Computed values

NbPd2Zn3 in P4mm; GGA-PBEsol; E_f -0.3 eV atom⁻¹
SnSTe in C2/m, -1.6% biaxial strain in the (100) plane; HSE; computed band gap E_g 0.0 eV
CsCaP in P4/nmm, at 2 GPa; PET-MAD-S 1.6 (machine-learned potential); volume per atom 32 Å³/atom
Mn2C in I4/mcm, on the lattice of Mn2B; r²SCAN; electronic DOS in a window of about ±0.2 eV centered on the Fermi energy 0.803 states/eV per atom; spin polarization around the Fermi energy 43.75 %; max. atomic spin moment m_s 2.034 μB